Formula	System	Theory	Remark	Indium-115 quadrupolar coupling C_Q [MHz]
underdense amorphous InGaZnO₄ of density 5.24 g/cm³	In atom (bonded to 5 O; 3.51 Å from the defect) at interstitial H (charge -1; as H on metal; nearest metals Zn at 1.7 Å, Zn at 1.8 Å, Ga at 3.3 Å, In at 3.5 Å and In at 3.6 Å)	LAK on r2SCAN geometries	such values missed their lab check, which had only other elements; a learned potential made the glass; usually not the lowest form at this charge; includes a lasting rearrangement of the glass	-196